DFT results

DFT (PBEsol) predicts that the copper interstitial in diamond cubic Si [Fd-3m] (q = +1) has a Cu-Si bond length (4 nearest Si atoms) of 2.43 Å, a spring constant along the Cu–Si axis for each of the 4 nearest Si atoms of 3.0 eV/Å², a 5th to 10th shortest Cu–Si interatomic distance of 2.73 Å and a Cu–Si stretching force constant for the 5th to 10th nearest Si atoms of 0.7 eV/Å².